First-principles data

- GaPt₃Ac₂Si₄ [P-4m2]: r²SCAN Ac 6d orbital occupancy per atom 2.4, DOS-weighted average of E − EF over occupied Ac 6d states -3.40 eV, Ac 5f orbital occupancy per atom 0.5, DOS-weighted average of E − EF over occupied Ac 5f states -3.59 eV, Pt 5d orbital occupancy per atom 8.9, DOS-weighted average of E − EF over occupied Pt 5d states -4.11 eV
- Bi₄Cd₂YbSr [I4mm]: r2SCAN+rVV10 Yb 5d orbital occupancy per atom 1.9, Yb 4f orbital occupancy per atom 13.8, DOS-weighted average of E − EF over occupied Yb 4f states -0.26 eV, Cd 4d orbital occupancy per atom 10, DOS-weighted average of E − EF over occupied Cd 4d states -9.52 eV, Bi 6s orbital occupancy per atom 1.8
- Zr3Pt2Ga4 [C2/m]: r²SCAN Ga 4p orbital occupancy per atom 2.3, DOS-weighted average of E − EF over occupied Ga 4p states -3.53 eV
- CrLa₂SbO₇ [Imma]: r2SCAN+U Sb 5s orbital occupancy per atom 0.7, antimony 5s band centre (filled states only, valence band top at zero) -9.39 eV, Sb 5p orbital occupancy per atom 1.1, antimony 5p band centre (filled states only, valence band top at zero) -6.09 eV, O 2p orbital occupancy per atom 4.9, oxygen 2p band centre (filled states only, valence band top at zero) -3.61 eV